Computed values

optB88-vdW//rev-vdW-DF2 run on bond scission in CHNH* yielding HCN* + H* on Si-terminated TiSi(210) (axes chosen so that b < c < a) (remark: the same calculation in rev-vdW-DF2 missed its lab check) finished: E_a from the adsorbed reactant = 1.34 eV